HSEsol run on YOs2Si2 in I4/mmm, neutral Os interstitial, 25-atom cell finished: density of states within about 0.4 eV of the Fermi energy = 0.386 states/eV per atom
vdW-DF2 run on Sc5Ag4Tl in P4/mmm finished: density of states within about 0.4 eV of the Fermi energy = 1.181 states/eV per atom
r²SCAN run on InGa7N7As in Pm, neutral N vacancy (site 5 of 7), 32-atom cell finished: density of states within about 0.4 eV of the Fermi energy = 0.113 states/eV per atom
PBEsol run on As2CaCu4 in P42/mnm finished: density of states within about 0.4 eV of the Fermi energy = 0.234 states/eV per atom
MS-PBEl run on hexagonal BaFeO3, point defect La_Ba (site 2 of 2), 1 in 6 finished: density of states within about 0.4 eV of the Fermi energy = 0.226 states/eV per atom, electron spin polarization in an energy window around E_F = -97.93 %, total magnetic moment per cell = 19 μB, maximum local spin moment = 3.858 μB
SG4 run on B2W3 in P4/mbm, point defect P_B, 1 in 12 finished: density of states within about 0.4 eV of the Fermi energy = 0.466 states/eV per atom
PBEsol run on L11 CuPt in R-3m finished: density of states within about 0.4 eV of the Fermi energy = 0.544 states/eV per atom
r²SCAN run on PtNiAl2 in I-4m2, neutral Al-on-Pt antisite, 36-atom cell finished: density of states within about 0.4 eV of the Fermi energy = 0.216 states/eV per atom
PBEsol run on Al2NiPt2Ti in Pm (remark: doubtful: the average over energy may be far from the value at the Fermi level itself, and can even change the other way) finished: density of states within about 0.4 eV of the Fermi energy = 0.685 states/eV per atom
r²SCAN run on PdRh3Y4 in P4/mmm, point defect Pt_Rh (site 3 of 3), 1 in 12 finished: density of states within about 0.4 eV of the Fermi energy = 0.502 states/eV per atom
HISS run on HfSi2Ti2 in P4/mbm finished: density of states within about 0.4 eV of the Fermi energy = 0.498 states/eV per atom
r²SCAN run on Sc2Zn2Zr3 in R3m, point defect V_Zn× (next to 4 Sc, 3 Zn and 4 Zr), 28-atom cell finished: density of states within about 0.4 eV of the Fermi energy = 0.741 states/eV per atom
r²SCAN run on Pt12Sn3Ti in P4/mmm, point defect Ga_Sn (site 1 of 2), 1 in 6 finished: density of states within about 0.4 eV of the Fermi energy = 0.362 states/eV per atom
optPBE-vdW run on TaNb2MoC2 in P3m1 finished: density of states within about 0.4 eV of the Fermi energy = 0.393 states/eV per atom
PBEsol run on GeSbV6 in Pm-3, point defect Si_Ge, 1 in 4 finished: density of states within about 0.4 eV of the Fermi energy = 1.126 states/eV per atom
r²SCAN run on famatinite-type Cu3SbSe4, point defect P_Sb, 1 in 4 finished: density of states within about 0.4 eV of the Fermi energy = 0.285 states/eV per atom
PBEsol run on Pd3AuP8 in R-3 finished: density of states within about 0.4 eV of the Fermi energy = 0.357 states/eV per atom
HISS run on Rh3Bi2Se2 in C2/m finished: density of states within about 0.4 eV of the Fermi energy = 0.295 states/eV per atom
r²SCAN run on Sr5Pt2Sn in I4/mcm, Ca substituting for Sr (3-fold site), 5% Ca finished: density of states within about 0.4 eV of the Fermi energy = 0.542 states/eV per atom
EV93 run on TiTaRuCo in Pmmm, Pd substituting for Co, 1 in 8 finished: density of states within about 0.4 eV of the Fermi energy = 0.706 states/eV per atom, electron spin polarization in an energy window around E_F = 21.78 %, total magnetic moment per cell = 11.64 μB, maximum local spin moment = 1.476 μB
r²SCAN+D3(BJ)-ATM+SOC run on Ge5La8Sn in I-4, point defect V_La× (3-fold site), 28-atom cell finished: density of states within about 0.4 eV of the Fermi energy = 0.623 states/eV per atom
PBEsol run on C15 Cr2Zr, point defect V_Cr×, 24-atom cell finished: density of states within about 0.4 eV of the Fermi energy = 1.116 states/eV per atom
PBEsol run on Ca4N8TaZr3 in R-3m, point defect W_Zr, 1 in 6 finished: density of states within about 0.4 eV of the Fermi energy = 0.209 states/eV per atom
r²SCAN run on Pt6AgAu3Cu4 in P1 finished: density of states within about 0.4 eV of the Fermi energy = 0.585 states/eV per atom, excess enthalpy over a mechanical mixture of C2/m Pt3Ag2Cu2 and C2/m Pt3Au2Cu2 = -2.500 meV/atom
HSE06 run on Ag12AlGa5 in P-62m finished: density of states within about 0.4 eV of the Fermi energy = 0.279 states/eV per atom, excess enthalpy over a mechanical mixture of P-62m Ag2Al and P-62m Ag2Ga = -0.483 meV/atom
optB88-vdW run on Si7C in Cm, B substituting for C (site 1 of 2), 16.7% B finished: density of states within about 0.4 eV of the Fermi energy = 0.095 states/eV per atom
r²SCAN run on AgAlLa4 in P4/mmm, point defect Ag_La× (next to 4 Ag, 1 Al and 9 La), 24-atom cell finished: density of states within about 0.4 eV of the Fermi energy = 0.997 states/eV per atom
PBEsol run on Ba3NaO9Ru2 in P-3m1, point defect Ca_Ba (site 1 of 2), 1 in 6 finished: density of states within about 0.4 eV of the Fermi energy = 0.620 states/eV per atom
r²SCAN run on D03 Mn3Si, point defect Ge_Si, 1 in 8 (remark: doubtful: the cells may be in different spin or electronic states, so their differences needn't come from the stated change) finished: density of states within about 0.4 eV of the Fermi energy = 0.553 states/eV per atom, electron spin polarization in an energy window around E_F = 97.88 %, total magnetic moment per cell = 8 μB, maximum local spin moment = 3.212 μB
r²SCAN+SOC run on Mo4YZr in F-43m finished: density of states within about 0.4 eV of the Fermi energy = 0.868 states/eV per atom
HSE06 run on GaSrZn3 in I4mm finished: density of states within about 0.4 eV of the Fermi energy = 0.373 states/eV per atom
r²SCAN+SOC run on AgBa5 in P4/mmm, point defect Pt_Ag, 1 in 4 finished: density of states within about 0.4 eV of the Fermi energy = 1.310 states/eV per atom